DFT results

According to PBEsol, a two-dimensional crystal of TiSSe (P6₃mc, No. 186) (1L) has a computed energy gap of 0.41 eV. At the rev-vdW-DF2 level, a ruthenium-for-titanium substitution (RuTi) in beta-TiCl₃ (P6₃/mcm, No. 193) (1 out of 6) (remark: doubtful) shows a mean density of states in a window of roughly ±0.4 eV centred on EF of 0.511 states/eV per atom. At the SCAN level, a two-dimensional crystal of NbSe₂ (P6₃/mmc, No. 194) (1L) (remark: doubtful: it includes the strain energy of another functional's geometry) shows an E_form of -0.91 eV per atom. At the PBE level, Ga₂AlInO₆ (Cm, No. 8) shows a computed energy gap of 2.15 eV.